Simulation summary

Task: estimate the rev-vdW-DF2 result for the adjacent Nb_W–C_S complex in free-standing monolayer 2H-WS2 (remark: a lower bound, as the guest's own compounds aren't counted; not checked against measurements).
Answer: formation energy when neutral (W-rich, with Nb from bcc Nb and C from graphite) 1.99 eV and formation energy when neutral (S-rich, with Nb from bcc Nb and C from graphite) 0.74 eV

Q: What does hybrid DFT (HSE06) give for CO_S in free-standing monolayer 1T-SnS2 (remark: a lower bound, as the guest's own compounds aren't counted; not checked against measurements)?
A: The ΔHf of the neutral defect, Sn-rich, C referenced to graphite and O to O2 gas is 0.32 eV and the ΔHf of the neutral defect, S-rich, C referenced to graphite and O to O2 gas is 1.00 eV.